{"compound": "Ca4 Cl5 P1", "space_group": "C2/m, #12", "method": "HSE06 hybrid DFT", "calculated direct band gap [eV]": 2.928, "G_VRH [GPa]": 13.60, "isotropic Young's modulus in the Voigt–Reuss–Hill (VRH) scheme [GPa]": 33.95, "Hill-averaged Poisson ratio": 0.248, "longitudinal sound velocity v_l (polycrystalline) [km s⁻¹]": 4.314, "transverse sound velocity v_t of the polycrystalline aggregate [km s⁻¹]": 2.496}
{"compound": "N4 Ta2 Zn1", "space_group": "Fd-3m, #227", "method": "HSE06 hybrid DFT", "calculated direct band gap [eV]": 1.161, "directionally averaged hole effective mass (harmonic mean) [m₀]": 0.378}
{"compound": "Ag2 Cl6 Ti1", "space_group": "R-3, #148", "system": "keeping the Ag2ZrCl6 lattice", "method": "r2SCAN meta-GGA", "calculated direct band gap [eV]": 1.713}
{"compound": "ordered Si0.5Ge0.25Sn0.25", "space_group": "P3m1, #156", "method": "HISS+SOC", "remark": "doubtful", "calculated direct band gap [eV]": 0.312}
{"compound": "As5 B1 Ga2 In2", "space_group": "I-4m2, #119", "system": "+4.5% uniaxial deformation along [110]", "method": "HSE06 hybrid DFT", "calculated direct band gap [eV]": 0.348}
{"compound": "Sr4PbTe5", "space_group": "I4/mmm", "method": "GGA-PBEsol", "calculated direct band gap [eV]": 1.350}
{"compound": "Cs2SrCaBr6", "space_group": "Fm-3m", "method": "HSE06 hybrid DFT", "calculated direct band gap [eV]": 5.460}
{"compound": "Be1 Se1 Te1 Zn1", "space_group": "R3m, #160", "system": "uniaxial strain ∥ [1-100]: +4.5%, transverse dimensions constant", "method": "HSE06 hybrid DFT", "calculated direct band gap [eV]": 2.107}